DFT results

Calculations on a (100)-oriented surface of CaCu2O3 (Pmmn, #59) (top layer CaCu2O3, then CaCu2O3) with r2SCAN yield a local moment on the copper atoms nearest the surface of 0.39 Bohr magnetons.
With HSE06, we obtain for a (010)-oriented surface of ferroselite (iron diselenide) (top layer Se, then Fe, from the bulk band edges) an electron affinity of 3.72 eV.
With r2SCAN+rVV10, we obtain for Ba2S (P4/nmm) a relaxation strain of the exfoliated layer of -0.5 %, a stacking period per layer in the parent crystal of 12.71 angstrom and a d_min (interlayer, atom to atom) of 4.56 angstrom.
With r2SCAN+U, we obtain for a (001)-oriented surface of Ca2CoTeO6 (P2_1/c, #14) (top layer Ca2O2, then 2 O and, on the other side, top layer 2 O, then CoTe) an average surface formation energy of 1.42 J/m2, an ESS − EV (filled surface states) of 0.38 eV, a depth of empty surface states below the conduction band minimum of 1.51 eV and an average of the principal surface stresses (mean of both faces, tension positive) of 1.1 N/m.
Calculations on Ni(AsF6)2 (P-1, #2) with r2SCAN+U+rVV10 yield a theoretical monolayer band gap of 5.13 eV and a theoretical minimum direct band gap of the monolayer of 5.14 eV.
With r2SCAN+rVV10 with HSE06 band edges, we obtain for nitrogen substituting for sulfur in ordered Hf0.75Zr0.25S2 (R-3m, #166) (site 18h at 0.17 0.83 0.09) a (0/-) level relative to the valence band maximum of 0.03 eV and a (0/-) level's depth below the conduction band minimum of 1.67 eV.
With r2SCAN with HSE06 band edges, we obtain for beryllium substituting for boron in ZnTi(BO3)2 (P2_1/c, #14) a (0/-) level relative to the valence band maximum of 1.03 eV and a (0/-) level's depth below the conduction band minimum of 3.35 eV.
With r2SCAN+U, we obtain for a (100)-oriented surface of CuNiO2 (C2/m, #12) (top layer O, then CuNi) a local moment on the copper atoms nearest the surface of 0.61 Bohr magnetons and a local moment on the nickel atoms nearest the surface of 1.61 Bohr magnetons.
With r2SCAN, we obtain for the (01-12) surface of Ca3CoIrO6 (R-3c) (ending in O over Ca and, on the other side, ending in O over CaCo) an average surface formation energy of 1.16 J/m2 and an average of the principal surface stresses (mean of both faces, tension positive) of 1.2 N/m.
With r2SCAN with HSE06 band edges, we obtain for N on As's site in cubic BAs (F-43m) (in the growth that favours it most) a formation energy with the Fermi level at midgap of 3.86 eV.
Calculations on hydrogen at an interstitial site in monoclinic gallium(III) selenide (in the growth that favours it most) with r2SCAN with HSE06 band edges yield a defect formation energy of the +1 charge state for EF at the valence band edge of 0.17 eV and a defect formation energy of the -1 charge state for EF at the valence band edge of 3.18 eV.
With r2SCAN+rVV10 with HSE06 band edges, we obtain for N on Te's site in defect chalcopyrite CdAl2Te4 (I-4) (in the growth that favours it most) (remark: further charges may be stable) a defect formation energy of the 0 charge state for EF at the valence band edge of 3.34 eV and a defect formation energy of the -1 charge state for EF at the valence band edge of 3.86 eV.
With HSE06, we obtain for interstitial sodium (Na_i) diffusion in IGZO (InGaZnO4) (ordered crystalline, 1+ charge state) (remark: this method missed its lab check) a diffusion barrier along [0 1 0] of 0.73 eV.
Calculations on the (001) surface of Cd2OS (I-42d) (ending in half a plane of Cd over OS) with r2SCAN yield an outward displacement of the outermost Cd atoms relative to the slab centre of -0.95 angstrom.
With r2SCAN, we obtain for the (110) surface of Fe2CoGa (F-43m) (ending in Fe2CoGa over Fe2CoGa) a local moment on the iron atoms nearest the surface of 2.94 Bohr magnetons and a local moment on the cobalt atoms nearest the surface of 1.70 Bohr magnetons.
With r2SCAN, we obtain for a (111)-oriented surface of Fe13Ge3 (Pm-3m, #221) (top layer half a layer of Fe, then FeGe3) a work function Φ of 4.21 eV.